compound	case	theory	remark	result
O_i point defect near the interface of a-Al2O3 on a-InGa3Zn2O8	6.4 Å into the amorphous InGa3Zn2O8 from interface 2, bonded to 1 O at charge +2, bonded to 1 Ga + 2 In + 1 Zn at charge -2	DFT-HSE06	one site in one model; a metastable level; the defect moves or rebonds away from this site; this method missed its lab check	(-1/-2) charge transition level above the VBM of amorphous InGa3Zn2O8 1.03 eV; E_c − E(-1/-2), amorphous InGa3Zn2O8 1.83 eV; (-1/-2) charge transition level above the VBM of amorphous Al2O3 0.61 eV; E_c − E(-1/-2), amorphous Al2O3 4.82 eV
interstitial H near the interface of amorphous HfO2 on amorphous InGa3Zn2O8	0.6 Å into the amorphous InGa3Zn2O8 from interface 2, bonded to 1 O at charge +1, bonded to 1 Ga + 1 Hf at charge -1	TASK	one site in one model; the glass itself may hold the carrier; the same calculation in HSE06 missed its lab check	(+1/-1) charge transition level above the VBM of amorphous InGa3Zn2O8 2.40 eV